{"formula": "a-SiO2 (4.1 OH/nm²)", "case": "band of the symmetric Si-Cl stretch of Cl bonded to Si (mixed with the skeletal bend at Si bonded to C, two Cl and O; one mode per cell) at the reacting site after the step O-H* + Si(nPr)Cl3 → O-Si(nPr)Cl2* + HCl, 1.5 nm² per periodic cell", "xc": "DFT-PBEsol", "remark": "not checked against measurements; one small patch, and a learned potential made the glass; the product may have lower forms; less sure, as it couples to atoms that were held", "infrared intensity (per cell, field normal to the surface) [km/mol]": 6.2}
{"formula": "Si(110) slab with H atoms on the remaining surface sites", "case": "band of the antisymmetric Si-H stretch of SiH3 bonded to Si (one mode per cell) at the reacting site before the step SiH3* → SiH* + H2(g) (at two bonded surface atoms (Si-SiH3 and Si-H)), 1.3 nm² per periodic cell", "xc": "rev-vdW-DF2", "remark": "not checked against measurements", "infrared intensity (per cell, field normal to the surface) [km/mol]": 0.0}